Computed values

At the DFT-PBEsol level, neutral ruthenium on the molybdenum site in Al3Ru4Mo (space group I4/mmm, no. 139) (32-atom simulation cell, with respect to the elemental phases) shows an energy of formation of 1.47 eV.
At the optB86b-vdW level, a neutral indium-site vacancy (site 2 of 5) in AlIn5As3Sb3 (space group Pm, no. 6) (24-atom simulation cell, with respect to the elemental phases) (remark: doubtful: it includes the strain energy of another functional's geometry) shows an energy of formation of 2.14 eV.
At the r²SCAN+rVV10 level, a neutral cadmium-site vacancy in Pb2ZnCdCs4 (space group C2/m, no. 12) (32-atom simulation cell, with respect to the elemental phases) shows an energy of formation of 1.05 eV.
According to DFT (r2SCAN), a neutral H interstitial in FeIr7 (space group Fm-3m) (32-atom cell, Ir-rich) has an energy of formation of 0.87 eV.
According to DFT-PBEsol, a neutral Cu vacancy in Ni2CuAl2 (space group R3m) (35-atom cell, from the pure elements) has an energy of formation of 1.37 eV.
According to DFT-PBEsol, a neutral copper-site vacancy in CuAg7 (space group P4/mmm, no. 123) (32-atom supercell, Cu-rich conditions) has an energy of formation of 0.61 eV.
According to DFT-PBEsol, a neutral tellurium-site vacancy (site 3 of 5) in La4SbTe7 (space group P-4m2, no. 115) (24-atom simulation cell, with respect to the elemental phases) (remark: doubtful) has an energy of formation of 0.48 eV.
According to DFT (r2SCAN), a neutral O vacancy (next to 2 Nb) in Ba3MnNb2O9 (space group P-3m1) (30-atom cell, from the pure elements) has an energy of formation of 6.44 eV.